Calculated properties

- vanadium on Zr's site in free-standing monolayer ZrNCl (β): HSE06 (remark: such sites, shapes and spins missed their lab check) μ_spin, net, at charge +1 0.0 Bohr magnetons, nearest-neighbour V–N distance in charge state +1 1.77 Å, V Bader charge, charge state +1 2.04 e, μ_spin, net, at charge 0 1 Bohr magnetons, nearest-neighbour V–N distance in charge state 0 1.84 Å, V Bader charge, charge state 0 1.95 e
- zinc monoxide, N substitutional on O paired with a S substitutional on O, charge +2, spin 1/2, about C1 symmetry, nucleus: Zn with 3 O at 1.95 to 1.97 Å and 1 N at 2.05 Å, 2.05 Å from the atom with the most spin: HSE06 ⁶⁷Zn electric quadrupole coupling e²qQ/h 15.0 MHz, ηQ 0.52, spin density integrated over the atom's Voronoi cell 0.005 electrons, atomic s spin population ρs (PAW sphere) -0.002 electrons, spin-up minus spin-down p occupation in the atom's PAW sphere -0.002 electrons, integrated d spin density inside the atomic PAW sphere 0.008 electrons
- adsorbate-free Pd(111), surface Pd atom (bonded to 9 Pd, and to 2 C of the adsorbate; 0.1 Å above the adsorbate-free surface's top heavy atom; one of 2 alike) beside intact adsorbed aniline, coverage 0.95 per nm²: PBEsol ΔSCF on r2SCAN+rVV10 geometries (remark: its lab check passed, but had no case like this) EB(Pd 3d5/2) (EF = 0, calibrated to one experimental line) 335.63 eV, Pd 3d5/2 core-level shift with respect to the substrate line 0.55 eV
- magnesium monoxide, vacancy-mediated F diffusion on the O sublattice, path: the lowest for long-range travel, charge +3: r²SCAN (remark: the pair may not be bound; not checked against measurements) lowest eigenvalue of the saddle-point elastic dipole tensor relative to the orientation-averaged ground state (positive for lattice expansion) -1.8 eV, middle eigenvalue of ΔP = P_saddle − ⟨P_ground state⟩, with ⟨ ⟩ the average over orientations (positive for lattice expansion) 6.4 eV, ΔP_max, largest principal elastic dipole of the transition state after subtracting the orientation-averaged ground-state dipole (positive for dilatation of the crystal) 14.0 eV
- HCOO adsorbed on Rh(111) precovered with 1.3 acac per nm², 1.57 nm² cell, acac: acetylacetonate: optB88-vdW//rev-vdW-DF2 (remark: the same calculation in rev-vdW-DF2 missed its lab check on clean surfaces) E_form (ref. H₂O(g), CH₄(g), H₂(g)) 0.83 eV
- monoclinic zirconium(IV) oxide (P2₁/c, monoclinic), La substitutional on Zr paired with a Sc substitutional on Zr, charge -1, spin 1/2, about C1 symmetry, nucleus: Zr with 7 O at 2.02 to 2.37 Å, 2.09 Å from the atom with the most spin: HSE06 (remark: this charge is never the stable one) CQ(⁹¹Zr) -44.0 MHz, ηQ 0.21, spin density integrated over the atom's Voronoi cell -0.018 electrons, atomic s spin population ρs (PAW sphere) -0.003 electrons, spin-up minus spin-down p occupation in the atom's PAW sphere -0.001 electrons, integrated d spin density inside the atomic PAW sphere -0.014 electrons
- rutile germanium(IV) oxide, W substitutional on Ge, net spin 0 μB at charge +2 and 1 μB at charge +1: r²SCAN (remark: such values missed their lab check) emission bandwidth at 0 K for electron capture by a center of charge +2 0.56 eV
- bare In0.5Ga0.5As(110), recoil ejection of Ga from the surface, kick 25° from the outward normal at a random open azimuth to the Ga atom, which has 3 Ga-As bonds to the surface and lies 0.84 Å below the highest atom, 1.46 nm² cell at 0 K: r²SCAN (remark: not checked against measurements) energy cost of removing a neutral gallium atom with all atomic positions fixed 5.85 eV